Simulation summary

an isolated pair of neutral Ca and Lu atoms, lowest electronic state found, spin-unrestricted by scalar-relativistic r²SCAN => ⟨S²⟩(R = 2.2 Å) 3.85, ⟨S²⟩(R = 2.4 Å) 3.87, ⟨S²⟩(R = 2.6 Å) 3.84, ⟨S²⟩(R = 2.8 Å) 1.88
isolated Cr⁰–In⁰ atom pair, lowest-energy state found, separate α and β spatial orbitals by scalar-relativistic r²SCAN => ⟨S²⟩(R = 0.6 Å) 3.76, ⟨S²⟩(R = 0.7 Å) 0.77, ⟨S²⟩(R = 0.8 Å) 0.77, ⟨S²⟩(R = 0.9 Å) 0.77, ⟨S²⟩(R = 1 Å) 3.76, ⟨S²⟩(R = 1.1 Å) 3.76
an isolated pair of neutral P and Tl atoms, lowest electronic state found, spin-unrestricted by scalar-relativistic r²SCAN => ⟨S²⟩(R = 1.2 Å) 0.00, ⟨S²⟩(R = 1.3 Å) 0.00, ⟨S²⟩(R = 1.4 Å) 0.00, ⟨S²⟩(R = 1.5 Å) 0.00, ⟨S²⟩(R = 1.6 Å) 0.00, ⟨S²⟩(R = 1.8 Å) 0.00
isolated Br⁰–Sn⁰ atom pair, lowest-energy state found, separate α and β spatial orbitals by scalar-relativistic r²SCAN => ⟨S²⟩(R = 2.2 Å) 0.76